Simulation summary

At the RPBE level, an aluminum adatom on molybdenum (110) (adsorbed without reacting with the surface) (remark: the same calculation in r2SCAN+rVV10 missed its lab check) shows an adatom binding energy E_b, free-atom reference (positive = bound) of 3.54 eV. According to r2SCAN+rVV10, the etch step (*O)HfF3 + HF(g) + H2O(g) → *OH + HfF4(g) + H2O(g) (HF breaking the last Hf-O back bond, with H2O as the proton's relay; once the site has reacted with 2 HF; Hf in place of the reacting Si atom; the site also has a dative bond to *OH) on α-cristobalite SiO2(101) at a single-silanol coverage of 4.9 groups/nm² (in-plane cell area of 1.63 nm²) (remark: this method missed its lab check on barriers; a barrierless path may exist; a higher saddle may lie on the way; the reference surface relaxed to a lower form; the saddle covers only a later part of the step) has an activation energy barrier with the start of the path taken as zero of 0.50 eV, a transition-state energy minus the sum of the isolated reactant energies of -1.10 eV and an overall E_a (max. rise from any state to a later one, incl. desorption) of 2.55 eV. According to LAK on r2SCAN geometries, an O atom (bonded to 4 In; 2.89 Å from the defect) at an O vacancy holding one H (charge +1; as H on metal; the missing O was bonded to 1 In, 1 Ga and 1 Zn; nearest metals In at 1.9 Å, Ga at 2.3 Å, Zn at 2.4 Å, In at 2.8 Å and In at 3.4 Å) in amorphous InGaZnO4 (remark: such values missed their lab check; a learned potential made the glass) has a ¹⁷O QCC (C_Q) of 3.32 MHz. According to r2SCAN on r2SCAN+rVV10 geometries, a surface O atom (bonded to 3 Y; 0.6 Å below the surface's top heavy atom; one of 9 alike) of hydroxylated bixbyite Y2O3(111), with 3.1 bridging OH per nm² has an atoms-in-molecules (AIM) charge on O in the ground state of -1.46 e, a Bader charge on O in the core-hole state, including the charge of the hole of -0.85 e and a CLS_max − CLS_min for O 1s over like atoms (initial state) of 0.15 eV.